Calculated properties

LaYAl2O6 in Imm2, at 3 GPa by PBEsol → electron effective mass 0.76 electron masses
Ta2FeSi2 in P4/mbm by r²SCAN → bulk modulus 230 GPa